- Co₃U (space group R3̄m): PBEsol DOS near EF (about ±0.4 eV) 1.607 states/eV per atom
- AsTeS₂ (space group P1): r²SCAN+D3(BJ) formation enthalpy -0.10 eV atom⁻¹
- post-perovskite sodium zinc fluoride (space group Cmcm), neutral fluorine vacancy defect (Vac_F) (site 1 of 2), 30-atom host supercell: mBJ largest on-site spin moment 0.109 μ_B
- Ag₃SbO₄ (space group P4̄3n): HSE06 (remark: doubtful) calculated band gap 0.42 eV
- Nb₃Ti₂N₅ (space group C2/m), (001) surface, slab thickness = 4.8 Å: r2SCAN specific surface energy 2.12 J/m^2
- Hf2ZrIrN (space group Cmcm), Ru substituting for Ir, 1 in 6: OFR2 (remark: doubtful: it includes the strain energy of another functional's geometry) energy of substitution 0.98 eV
- Al₆Cu₂CoIr (space group P3m1), neutral cobalt on the aluminum site (Co_Al) (next to 6 Al, 3 Co and 3 Cu), 40-atom host supercell: LDA DOS near EF (about ±0.4 eV) 0.381 states/eV per atom, spin polarisation in the vicinity of the Fermi level -17.73 %, largest on-site spin moment 1.517 μ_B
- Al, (0001) film, about 14 Å thick, with Ag for the outermost Al: r2SCAN (remark: doubtful) DOS near EF (about ±0.2 eV) 0.464 states/eV per atom
- 1T-tantalum disulfide, sodium-on-tantalum substitution (Na_Ta), 25% Na doping: r2SCAN DOS near EF (about ±0.4 eV) 0.193 states/eV per atom
- InTi₃ (space group Pmmn), (100) surface, slab thickness = 11.8 Å: optB86b-vdW (remark: doubtful: it includes the strain energy of another functional's geometry) specific surface energy 1.87 J/m^2
- WReS4, sheet: r2SCAN ionization potential (IP) 5.95 eV
- ZrPdTe4 (space group P-3m1), neutral Pd-on-Te antisite (next to 3 Pd), 24-atom cell: LDA DOS near EF (about ±0.4 eV) 0.419 states/eV per atom
- PtNi2CuAl4 (space group P4mm), (110) surface, 10.3 Å film: SG4 work function φ 4.71 eV
- Cs2VF4 (space group I4/mmm): HSE06 (remark: not the ground state) lattice parameter a 4.288 Å, cell parameter along the c axis 14.91 Å, density 4.758 g/cm3, ⟨dNN⟩ 2.372 Å, shortest interatomic distance d_min 2.082 Å
- Co₄NbZr₂Ge₄ (space group Imm2): PBEsol DOS near EF (about ±0.4 eV) 0.703 states/eV per atom, arithmetic mean of the Voigt and Reuss shear moduli 96.18 GPa, E_VRH 247.1 GPa, highest Γ-point phonon frequency of the simulation cell 313.2 cm-1, mixing enthalpy with respect to Immm Nb₃Co₄Ge₄ and Immm Zr₃Co₄Ge₄ -10.85 meV per atom, VRH Poisson's ratio 0.284
- Se₅S₃ (space group P1): PBEsol+D3 calculated band gap 0.21 eV